At the PBEsol on HSE06 geometries level, the point defect Co_Ga in alpha-gallium(III) nitride (charge +1, spin 5/2, about C3v symmetry, nucleus: Ga with 4 N at 1.94 to 1.95 Å, 4.51 Å from the atom with the most spin, mean of 3 alike) shows a CQ(⁶⁹Ga) of -2.07 MHz and a N↑ − N↓ in the atom's Voronoi cell of 0.000 electrons. At the hybrid DFT (HSE06) level, the point defect Sr_Ga in β-gallia (charge 0, spin 1/2, on the Ga site with 6 O at a mean 2.00 Å, about C1 symmetry, nucleus: Ga with 6 O at 1.93 to 2.06 Å, 4.1 Å from the atom with the most spin) (remark: a lower, rearranged state exists) shows a CQ(⁶⁹Ga) of 18.1 MHz, an asymmetry parameter of the electric-field-gradient (EFG) tensor of 0.43, a N↑ − N↓ in the atom's Voronoi cell of 0.001 electrons, a s contribution to the site's PAW-sphere spin magnetisation of -0.002 electrons and a d-orbital spin population in the atom's PAW sphere of 0.003 electrons. At the hybrid DFT (HSE06) level, the (Ga_Al + Ge_Al) complex in α-aluminium oxide (charge 0, spin 1/2, about C3 symmetry, nucleus: Ga with 6 O at 1.90 to 2.05 Å, part of the defect, 2.79 Å from the atom with the most spin) (remark: this charge is never the stable one) shows a CQ(⁶⁹Ga) of 11.8 MHz, an asymmetry parameter of the electric-field-gradient (EFG) tensor of 0.00, a N↑ − N↓ in the atom's Voronoi cell of -0.002 electrons, a s contribution to the site's PAW-sphere spin magnetisation of -0.001 electrons, a net p-electron spin within the atom's projector augmented-wave sphere of -0.001 electrons and a d-orbital spin population in the atom's PAW sphere of -0.001 electrons.